DFT results

orthorhombic BaPbHfZrO6 (Pmmm, No. 47)
functional: r2SCAN
remark: doubtful
hole mass (harmonic mean over directions): 1.624 m_e

trigonal barium zirconium hafnium oxide Ba3ZrHf2O9 (P-3m1, No. 164)
functional: PBE
remark: doubtful
hole mass (harmonic mean over directions): 1.212 m_e

rhombohedral manganese zirconium oxide MnZrO3 (R-3, No. 148)
functional: PBEsol
remark: doubtful
hole mass (harmonic mean over directions): 3.573 m_e

rhombohedral ordered ZnS0.6Se0.4 (R3m, No. 160)
functional: LDA
hole mass (harmonic mean over directions): 0.358 m_e

tetragonal Cu2GaBS4 (I-4, No. 82)
functional: vdW-DF-cx
hole mass (harmonic mean over directions): 0.812 m_e

cubic barium stannate (Pm-3m, No. 221)
functional: PBE
remark: doubtful
hole mass (harmonic mean over directions): 0.995 m_e

monoclinic ordered Zr0.25Ti0.75O2 (Cm, No. 8), -3% (010) biaxial strain
functional: PBEsol
hole mass (harmonic mean over directions): 2.362 m_e
energy relative to the unstrained cell: 23.57 meV/atom
mean in-plane stress, positive in tension: -10.93 GPa

orthorhombic ordered Hf0.25Ti0.75O2 (Cmmm, No. 65), -1.5% (010) biaxial strain
functional: GFN1-xTB (tight binding)
hole mass (harmonic mean over directions): 0.838 m_e
energy relative to the unstrained cell: 5.633 meV/atom
mean in-plane stress, positive in tension: -6.408 GPa

orthorhombic lithium aluminum hafnium oxide LiAlHf2O6 (Pmm2, No. 25)
functional: PW91
remark: doubtful
hole mass (harmonic mean over directions): 1.899 m_e

monoclinic TiSiO4 (titanium orthosilicate) (P2, No. 3), -2.4% strain applied along the [010] axis
functional: PBEsol
remark: doubtful
hole mass (harmonic mean over directions): 2.000 m_e

monoclinic LaScSi2O7 (C2, No. 5)
functional: PBE
remark: doubtful
hole mass (harmonic mean over directions): 2.073 m_e

orthorhombic gallium aluminum nitride GaAl2N3 (Immm, No. 71)
functional: PBEsol+D3(BJ)
hole mass (harmonic mean over directions): 0.726 m_e

tetragonal lanthanum bismuth aluminum oxide LaBiAl2O6 (I-42m, No. 121)
functional: PBEsol
hole mass (harmonic mean over directions): 1.211 m_e

monoclinic magnesium cadmium calcium selenide Mg2CdCaSe4 (Cm, No. 8), +1% (001) biaxial strain
functional: PBE+D3
remark: doubtful
hole mass (harmonic mean over directions): 0.784 m_e

rhombohedral ordered Sc0.5Ga0.5N (R-3m, No. 166)
functional: PBE
hole mass (harmonic mean over directions): 0.662 m_e

orthorhombic KSrVO4 (potassium strontium vanadate) (Pnma, No. 62), +3% (100) biaxial strain
functional: PBE
remark: doubtful
hole mass (harmonic mean over directions): 2.748 m_e

Cu3NbSe2S2 (Cmm2), +0.5% biaxial strain in the (001) plane
functional: r2SCAN
hole mass (harmonic mean over directions): 0.694 m_e
energy relative to the unstrained cell: 0.254 meV/atom
mean in-plane stress, positive in tension: 0.534 GPa

cubic ordered Ba0.5Sr0.5HfO3 (Fm-3m, No. 225)
functional: rSCAN
remark: doubtful
hole mass (harmonic mean over directions): 1.221 m_e

rhombohedral strontium scandium tin oxide SrSc2SnO6 (R32, No. 155)
functional: PBEsol
remark: doubtful
hole mass (harmonic mean over directions): 1.541 m_e

monoclinic ordered Sc0.75Al0.25N (Pm, No. 6)
functional: optB86b-vdW
hole mass (harmonic mean over directions): 0.415 m_e

NaLiH2 (P4/mmm), +1% biaxial strain in the (001) plane
functional: r2SCAN
hole mass (harmonic mean over directions): 0.750 m_e

ReSSe (P-1), +2% biaxial strain in the (001) plane, other dimensions held
functional: PBE+D3(BJ)
hole mass (harmonic mean over directions): 0.791 m_e
energy relative to the unstrained cell: 13.21 meV/atom
mean in-plane stress, positive in tension: 5.401 GPa

monoclinic H2CdGeO4 (Pm, No. 6)
functional: PBEsol
hole mass (harmonic mean over directions): 1.520 m_e

rhombohedral Sn3SSe5 (R3, No. 146), +1.5% (0001) biaxial strain
functional: PBE+D3
hole mass (harmonic mean over directions): 0.525 m_e
energy relative to the unstrained cell: 4.017 meV/atom
mean in-plane stress, positive in tension: 1.537 GPa